Mn$_2$(SO$_3$)(OH)$_2$ (Pnma) by r2SCAN+U → maximum spin moment within an atomic sphere 4.24 μB, mean spin-splitting energy over the uppermost 1 eV of the occupied bands 0.011 eV, splitting between spin-up and spin-down bands averaged over the bottom 1 eV of empty states 0.016 eV, stabilization energy of the best altermagnetic state over the best competing magnetic state 1.1 meV per magnetic atom
CaCu$_3$Ga$_2$Nb$_2$O$_{12}$ (Pn-3) by r²SCAN → d$_{NN}$(Cu–O) 1.97 Å, d$_{NN}$(Ga–O) 1.98 Å, d$_{NN}$(Nb–O) 1.99 Å, d$_{NN}$(Ca–O) 2.62 Å
BaFeN$_3$ (C2/m) by r²SCAN → E$_{form}$ -0.39 eV per atom
HfTi$_2$Ru$_3$ (P4/mmm) by r²SCAN → plasma frequency 4.39 eV, root mean square (RMS) electron velocity on the Fermi surface 7.23 ×10⁵ m/s, ρλ 18.8 ×10⁻¹⁶ Ω m², minimum plasma frequency 4.36 eV, max. plasma freq. 4.44 eV, resistivity–mean free path product along the best axis 17.9 ×10⁻¹⁶ Ω m²